Calculated properties

Task: estimate the result of a mean-field microkinetic model on optB88-vdW//rev-vdW-DF2 (worse than guessing on published processes) for thermal ALD of CoSi on Co/Si-terminated CoSi(100) from Co(iPr-amd)2, then Si2Cl6, then H2 (doses: 10 Pa for 2 s then 100 Pa for 10 s then 100 Pa for 10 s, with 5 s purges, iPr-amd: N,N'-diisopropylacetamidinate) (remark: this model missed its lab check; growth from the precursor alone may be false; the precursor already loosens a ligand as it lands; the model has no sink for the precursor's carbon, so any that stays limits growth; no growth of CoSi, with solid Si3N4 favoured; that may be false, as this functional puts deposition too far uphill).
Answer: net GPC (Co, 100 °C) 0.017 atoms/nm² and net GPC (Si, 100 °C) 0.024 atoms/nm²

Task: estimate the r²SCAN result for vacancy-assisted Ga migration in RuAl [Pm-3m, No. 221] (occupying the Al lattice site, associated with a missing Al atom) (remark: not checked against measurements; a structure wasn't relaxed in its final electronic state; the vacancy wasn't relaxed in its final electronic state; in the lowest pair an atom of Ru has filled the Al vacancy and left its own site empty).
Answer: solute–vacancy binding enthalpy at 0 K (positive when the pair is bound) 0.15 eV

Q: What does DD-PBE0 on HSE06 geometries give for the N$_{O}$-Y$_{Zr}$ complex in baddeleyite (ZrO$_{2}$) (charge +1, spin 1/2, on the O site with 3 Zr at a mean 2.09 Å, about C1 symmetry, nucleus: Zr with 7 O at 2.04 to 2.30 Å, 3.14 Å from the atom with the most spin) (remark: the isotropic part lacks core polarization)?
A: The anisotropic component (A∥ − A$_{iso}$)/2 of the ⁹¹Zr hyperfine tensor is -2.93 MHz.

Q: What does r2SCAN with a full core hole give for an O atom (neighbours Ga at 1.84 Å (which has 4 O), Ga at 1.85 Å (5 O), In at 2.24 Å (5 O)) in amorphous In-Ga oxide (In:Ga = 1:5) (defect-free, quenched sample 3, 1 eV broadening, energy scale calibrated to ZnO's measured peak) (remark: such values missed their lab check; a learned potential made the glass)?
A: The O K-edge absorption onset at a cross section of 0.25 Mb is 532.15 eV, the intensity-weighted mean energy of the O K-edge absorption (528–548 eV) is 538.60 eV, the O K-edge NEXAFS peak position (1st of 5) is 533.9 eV, the O K-edge XAS peak position (peak 2 of 5) is 536.0 eV, the energy of the 3rd of 5 peaks in the O K-edge XAS spectrum is 538.2 eV and the O K-edge XANES peak energy (peak 4 of 5) is 540.2 eV.

Q: What does r2SCAN molecular dynamics give for the recoil ejection of Cl from the surface of chlorinated monoclinic HfO2(-111), with 2.3 terminal Cl and 6.9 bridging Cl per nm² (kick 50° from the outward normal at a random open azimuth to the Cl atom, which has 1 Cl-Hf bond to the surface and is outermost, 1.31 nm² cell at 0 K, one trajectory after a recoil of 9.236 eV)?
A: The sphere-integrated magnetic moment on the Cl after 11.64 fs is 0.00 μB, the sphere-integrated magnetic moment on the Cl after 25.7 fs is 0.00 μB, the sphere-integrated magnetic moment on the Cl after 39.38 fs is 0.00 μB, the sphere-integrated magnetic moment on the Cl after 55.43 fs is 0.00 μB, the sphere-integrated magnetic moment on the Cl after 73.83 fs is 0.00 μB and the sphere-integrated magnetic moment on the Cl after 94.5 fs is 0.28 μB.

Q: What does r2SCAN+rVV10//rev-vdW-DF2 give for the reaction Si2H6* → SiH3SiH2* + H* on Ru/Si-terminated CsCl-type RuSi(110) precovered with 14.4 Si per nm² (0.97 nm² cell) (remark: not checked against measurements; the surface itself rearranges)?
A: The reaction energy with each species adsorbed separately is -0.41 eV.

Task: estimate the harmonic transition-state theory on RPBE//rev-vdW-DF2 result for the reaction PH3* → PH2* + H* on Al/Cu-terminated η2-CuAl(001) (axes b < c < a).
Answer: lg(k$_{fwd}$/s⁻¹) at 200 °C 7.3, lg(k$_{fwd}$/s⁻¹) at 300 °C 8.1, lg(k$_{fwd}$/s⁻¹) at 400 °C 8.8, common logarithm of the rate constant of the back reaction in s⁻¹ per site, at 300 °C and unit coverages 2.4 and common logarithm of the reaction probability per molecule striking the surface from the gas at 300 °C -5.2

Task: estimate the HSE06 on r2SCAN geometries result for an O atom (bonded to 2 Ga and 1 Zn; 3.01 Å from the defect) at an O vacancy (charge +2; the missing O was bonded to 2 In and 2 Zn; nearest metals In at 2.3 Å, In at 2.6 Å, Zn at 2.7 Å, Zn at 3.0 Å and Zn at 3.1 Å) in a-InGaZnO (In:Ga:Zn = 2:1:3) (remark: such values missed their lab check; a learned potential made the glass).
Answer: C_Q (e²qQ/h) of ¹⁷O 5.08 MHz

Task: estimate the r²SCAN result for H-decorated O vacancy near the interface of amorphous Al$_{2}$O$_{3}$ on amorphous SiO$_{2}$ (a-Al$_{2}$O$_{3}$ side of interface 2, d = 1.2 Å) (remark: one site in one model; the passivant doesn't stay bonded at the defect; includes a wider rearrangement of the stack; an unsure charge correction; the same calculation in HSE06 missed its lab check).
Answer: thermodynamic charge-state transition energy (+3/+1) measured from the valence band top of amorphous Al$_{2}$O$_{3}$ 1.42 eV

Task: estimate the r²SCAN result for the N$_{As}$-Sn$_{Ga}$ complex in zincblende GaAs (most stable configuration of each charge state).
Answer: charge-state transition level (−/0) referenced to the VBM 0.91 eV, pressure dependence of the (0/-1) level above E$_{V}$, d(E$_{T}$ − E$_{V}$)/dP 23 meV/GPa and pressure coefficient of the (0/-1) transition level relative to the conduction band, as depth below the CBM 88 meV/GPa

Task: estimate the HSE06 on r2SCAN+rVV10 geometries result for a rutile TiO$_{2}$/GeO$_{2}$ (101) superlattice (repeating sequence of 2 then 2 cation planes, unstressed cell) (remark: not checked against measurements).
Answer: relative energy vs. 0.5 rutile TiO$_{2}$ + 0.5 rutile GeO$_{2}$ 62.6 meV per formula unit

Q: What does LDA give for wurtzite-type AlN with gallium substituted on 12.5% and yttrium on 12.5% of the cation sites (cell relaxed to zero stress, single Al$_{36}$Ga$_{6}$Y$_{6}$N$_{48}$ SQS, all units switched together via the layered hexagonal phase) (remark: the same calculation in r2SCAN+rVV10 missed its lab check; real films switch at far lower fields)?
A: The theoretical intrinsic coercivity from the steepest slope of the polarization-reversal path, forward is 25.4 MV/cm and the E$_{c}$,int from the path's maximum slope, backward direction is 25.8 MV/cm.

Task: estimate the rev-vdW-DF2 result for the band of the rock of CH3 bonded to O (2 modes per cell) at the reacting site before the step OMe* + H* → MeOH (earlier: MeOH dissociates at a bond to H) on bare rhodium (111) substrate (1.0 nm² supercell) (remark: not checked against measurements).
Answer: infrared intensity per cell for polarization perpendicular to the surface 0.0 km/mol

Q: What does HISS give for missing O atom with 2 H atoms added, near the boundary of monoclinic HfO$_{2}$(001) on amorphous SiO$_{2}$ (5.9 Å from interface 1, on the monoclinic HfO$_{2}$ side) (remark: one site in one model; the passivant doesn't stay bonded at the defect; its depth differs with its charge; the same calculation in HSE06 missed its lab check)?
A: The +4/+2 transition energy with respect to the valence-band top of monoclinic HfO$_{2}$ is 2.20 eV.

Q: What does r2SCAN+rVV10 give for a surface O atom (bonded to 2 H and Al; donating 2 H bonds to O; level with the adsorbate-free surface's top heavy atom; one of 2 alike) beside reacted SiH2Cl2 (split into ClH2Si (on O) and Cl (with no bond to the surface)) on AlN(0001), with OH on three in four of the top Al atoms and H2O on the rest (coverage 1.00 per nm²) (remark: the slab has an unscreened polarization field; the surface is metastable, as it has a lower form; other products may be lower)?
A: The d$_{min}$(O–H) is 1.01 Å, the distance from O to its farthest bonded H neighbor is 1.02 Å, the r(O-Al) is 1.84 Å and the minimum hydrogen–acceptor distance in hydrogen bonds donated to oxygen is 1.63 Å.

Task: estimate the PBEsol at r2SCAN's lattice result for the Ge$_{Si}$-Li$_{i}$ complex in diamond cubic Si [Fd-3m, No. 227] (charge +1, C3v symmetry, atom: the defect's Li, with 1 Ge and 9 Si as neighbours).
Answer: Einstein wavenumber ν̃_E in the stiffest direction with the remaining atoms held fixed (supercell of 64 sites, one k-point) 395 cm⁻¹

Q: What does ωB97M-V/C-PCM//B3LYP-D4 give for the aqueous cleavage of the Si-H bond of SiH(NH2)2-H (a cluster model of hydrogen-rich nitride or polysilazane) by water (in pure water, 3 extra waters treated explicitly, associative pathway other than the most favorable one found) (remark: this method missed its lab check)?
A: The Gibbs energy of activation at 25 °C taken as the largest increase from the reactants or any preceding minimum is 85.6 kJ/mol.

Task: estimate the PBEsol ΔSCF on r2SCAN+rVV10 geometries result for a Mo atom (in Cl2MoO; bonded to O and 2 Cl, and to 2 Si and 2 Ti of the surface) of reacted MoOCl4 (split into Cl2Mo (on Si and Ti), O (on Si and Ti) and 2 × Cl (on Ti)) on clean C54-TiSi$_{2}$(001) slab (adsorption density 0.64 nm⁻²) (remark: its lab check passed, but had no case like this; the thin slab distorts; the surface is metastable, as it has a lower form; its calibration, in a metal, may not carry over; other products may be lower; less sure for a transition metal in a compound).
Answer: Mo 3d5/2 core-level binding energy relative to E$_{F}$ (calibrated against one experimental peak) 227.62 eV

Q: What does HSE06 give for N on O's site next to N on O's site in cubic Sc2O3 [Ia-3] (in its lowest form at each charge) (remark: not checked against measurements)?
A: The charge-state transition level (2+/3+) referenced to the VBM is 1.74 eV, the pressure dependence of the (+3/+2) level above E$_{V}$, d(E$_{T}$ − E$_{V}$)/dP is -34 meV/GPa and the pressure coefficient of the (+3/+2) transition level relative to the conduction band, as depth below the CBM is 42 meV/GPa.

Q: What does r²SCAN give for a Ga atom (bonded to 4 O; 3.98 Å from the defect) at interstitial H (charge -1; as H on metal; nearest metals Zn at 1.6 Å, Ga at 1.8 Å, Ga at 2.9 Å, Zn at 3.1 Å and Zn at 3.2 Å) in Ga-Zn-O in the amorphous phase (Ga:Zn at. ratio 2:1) (remark: such values missed their lab check; a learned potential made the glass; usually not the lowest form at this charge)?
A: The ⁷¹Ga C_Q is -16.1 MHz and the asymmetry η$_{Q}$ of the quadrupole coupling tensor is 0.58.

Q: What does RPBE on rescaled r2SCAN geometries give for an unsupported 1.2-nm-thick nanosheet with (10-10) faces, made of TaSi$_{2}$ [P6$_{2}$22, No. 180] (17-layer slab, Si-terminated on both sides, outermost Si–Si interlayer spacing 0.66 Å before relaxation, transport along [1-210] at 300 K) (remark: not checked against measurements)?
A: The ballistic Landauer conductance per width is 4.09 G₀/nm, the Sharvin conductance per unit cross section G$_{Sh}$/A is 0.262 ×10¹⁵ S/m², the Sharvin conductance per unit area relative to the bulk value is 0.709 and the σ/σ$_{bulk}$ (same constant τ) is 0.367.

Task: estimate the HSE06 on r2SCAN geometries result for an O atom (bonded to 1 In, 2 Ga and 2 Zn; to 1 In, 1 Ga and 2 Zn without the defect; 2.32 Å from the defect) at an O vacancy (charge +2; the missing O was bonded to 2 Ga and 1 Zn; nearest metals Ga at 2.0 Å, Zn at 2.2 Å, Ga at 2.2 Å, Ga at 2.9 Å and Ga at 2.9 Å) in a-InGaZnO (In:Ga:Zn = 1:3:2) (remark: such values missed their lab check; a learned potential made the glass).
Answer: C_Q (e²qQ/h) of ¹⁷O -1.08 MHz

Q: What does r2SCAN+rVV10 give for a top Al atom (originally bonded to 5 F) carrying 3 tfac (the surface has 3 F fewer; tfac = trifluoroacetylacetonate) on fivefold-coordinated site on the α-AlF$_{3}$ (01-12) surface (surface unit cell of 1.92 nm²) (remark: a state may be metastable; crowded by its periodic images)?
A: The Bader charge of the Al atom is 2.62 e, the sum of the Bader charges of the ligands is -2.54 e, the outward atomic displacement of Al is 2.68 Å, the shortest bond length between the Al atom and the surface is 1.78 Å and the remaining back-bond count of the Al atom to the surface is 1.

Q: What does LDA give for polar orthorhombic (Pca21) ZrO$_{2}$ with Be on 3.12% of the cation sites and compensating vacancies on 1.56% of the O sites (0% biaxial strain relative to the polar phase's (001) plane, lowest-energy orientation for this phase, one Zr$_{31}$BeO$_{63}$ SQS cell) (remark: not checked against measurements)?
A: The pseudocubic short-axis length is 5.032 Å, the middle pseudocubic lattice parameter is 5.034 Å and the long-axis lattice parameter of the pseudocubic cell is 5.208 Å.